DFT results

ordered TiSe0.5S0.5 in P-6m2, 1 + 1 superlattice / LDA / N(E) within ~0.4 eV of E_F 0.568 states/eV per atom
LaCuAu2 in Cmcm / vdW-DF-C09 / N(E) within ~0.4 eV of E_F 0.488 states/eV per atom
Hf2Ti2PdCu in Cmmm, 1 + 1 superlattice / vdW-DF-C09 / N(E) within ~0.4 eV of E_F 0.703 states/eV per atom
CdNiSn2N4 in I-4, 1 + 1 superlattice / PBEsol / N(E) within ~0.4 eV of E_F 0.342 states/eV per atom / spin polarization ratio near the Fermi energy -77.09 % / highest spin moment of any atom 1.337 Bohr magnetons
HfIn3 in I4/mmm / PBEsol / N(E) within ~0.4 eV of E_F 0.320 states/eV per atom
NbVTe4 in P-3m1, 1 + 1 superlattice / optPBE-vdW / N(E) within ~0.4 eV of E_F 0.766 states/eV per atom / spin polarization ratio near the Fermi energy 22.73 % / highest spin moment of any atom 1.048 Bohr magnetons
hcp Al in P63/mmc / rSCAN / N(E) within ~0.4 eV of E_F 0.391 states/eV per atom
Li2YAg in F-43m / HSE06 / N(E) within ~0.4 eV of E_F 0.818 states/eV per atom